Simulation summary

MgCdSSe (P3m1, No. 156), neutral Mg vacancy, periodic cell with 36 atoms; DFT (PBE) (remark: doubtful); total spin magnetic moment of the cell: 0.248 μ_B; largest single-site spin moment (m_max): 0.034 μ_B
Mo2S2SeTe (P3m1), neutral Se vacancy, 24-atom cell, from the pure elements; DFT-LDA; ΔE_f: 3.2 eV
RuPdSi4 (R-3m, No. 166), neutral Ru vacancy, periodic cell with 24 atoms; DFT (PBEsol); mean density of states in a window of roughly ±0.4 eV centred on E_F: 0.353 states/eV per atom
TiPt3, film, in (111) orientation,, ~9 Å thick, outermost Pt replaced by Ir; DFT (PBEsol); work function φ: 5.3 eV
VPtSi (F-43m, No. 216), substitutional Al impurity at the Si site, 25% Al substitution; DFT (PBEsol); mean density of states in a window of roughly ±0.4 eV centred on E_F: 0.743 states/eV per atom; spin polarisation of the electronic states near the Fermi level: 75.66 %; total spin magnetic moment of the cell: 2.931 μ_B; largest single-site spin moment (m_max): 0.783 μ_B
GeTe (001) (Pnma, No. 62), 6.4 Å slab; DFT (PBE); E_vac − E_VBM: 4.8 eV
Si5CGe4 (100) (Imm2, No. 44), 7.5 Å slab; DFT (PBEsol); mean nearest-neighbour distance: 2.178 angstrom; distance between the top and bottom atomic planes of the slab: 6.869 angstrom; shortest interatomic contact: 1.804 angstrom
SnSi2Ge3 (I-4m2, No. 119), neutral interstitial H, periodic cell with 30 atoms; DFT (PBEsol); displacement d_max of the most displaced host atom: 0.565 angstrom